Calculations on hcp Al (P63/mmc) with MS-B86bl yield a density of states within about 0.4 eV of the Fermi level of 0.411 states/eV per atom.

Calculations on SnGe7C2 (I-4m2) with PBEsol yield a density of states within about 0.4 eV of the Fermi level of 0.269 states/eV per atom.

With r2SCAN, we obtain for Ra<sub>2</sub>YMoO<sub>6</sub>(110) (Fm-3m) (6.0 Å thin film) a mean distance to the nearest neighbour of 2.104 Å, a distance between the film's outermost nuclei of 5.121 Å and a shortest distance between two atoms of 1.773 Å.

With MACE-MPA-0 (machine-learned potential), we obtain for BaBi<sub>2</sub>O<sub>6</sub> (P-31m) a bulk modulus of 61 GPa.

Calculations on YbGa<sub>2</sub>Al<sub>2</sub>(100) (I4/mmm) (4.1 Å thin film) with PBEsol (remark: doubtful) yield a density of states within about 0.2 eV of the Fermi level of 1.363 states/eV per atom.

With PET-OMAD-S (machine-learned potential), we obtain for Rh<sub>3</sub>GeBi<sub>2</sub> (Cmc2<sub>1</sub>) a volume of 18.6 Å³/atom.

With r2SCAN, we obtain for Ba<sub>2</sub>ZnSb<sub>2</sub> (Cmc2<sub>1</sub>) an energy of formation of -1.02 eV/atom.

Calculations on Hf substituting for V in zircon-type ScVO4 (I41/amd) (1 in 8) with r²SCAN+rVV10 yield a net spin moment of the cell of 1 μB and a largest spin moment on one atom of 0.130 μB.

With PBEsol+DMFT, we obtain for the (010) surface of CoMnS3 (P21/m) (8.2 Å film) a largest lasting moment of a d shell in the paramagnet of 2.111 μB and a largest instantaneous moment of a d shell of 2.665 μB.

With PBEsol, we obtain for Fe<sub>5</sub>AlSi<sub>4</sub>(101) (P4/mmm) (10.8 Å thin film) a density of states within about 0.2 eV of the Fermi level of 0.491 states/eV per atom, a spin polarisation near the Fermi level of -7.52 % and a largest spin moment on one atom of 2.207 μB.

With PBEsol, we obtain for SrMg<sub>2</sub>PtSi(100) (I4mm) (11.0 Å thin film) a density of states within about 0.2 eV of the Fermi level of 0.569 states/eV per atom.

With r2SCAN, we obtain for Cd substituting for Sn (6-fold site) in CaSn2 (R-3m) (1 in 16) a density of states within about 0.4 eV of the Fermi level of 0.158 states/eV per atom.

With r2SCAN, we obtain for In<sub>Hf</sub> in HfSnO<sub>4</sub> (Pmn2<sub>1</sub>) (on 1 of 4 sublattice sites) a lattice constant a of 3.217 Å, a lattice constant b of 9.646 Å, a lattice constant c of 4.815 Å, a mean distance from the doped site to its 6 nearest neighbours of 2.158 Å and a change in volume per atom of 1.385 %.

With WC, we obtain for Hf<sub>2</sub>ZrIn<sub>3</sub>(010) (Cmmm) (19.7 Å thin film) (remark: doubtful) a density of states within about 0.2 eV of the Fermi level of 0.704 states/eV per atom.

Calculations on Bi<sub>Cu</sub> in H<sub>2</sub>CuSe<sub>2</sub>O<sub>6</sub> (P2<sub>1</sub>/c) (on 1 of 4 sublattice sites) with rMS-RPBEl (remark: not the ground state) yield a net spin moment of the cell of 2 μB and a largest spin moment on one atom of 0.518 μB.

Experimentally, NpH2 (Fm-3m) has a = 5.343 Å (fluorite). Calculations on NpH<sub>2</sub> (Fm-3m) with PBEsol (remark: not the ground state) yield a lattice constant a of 5.141 Å.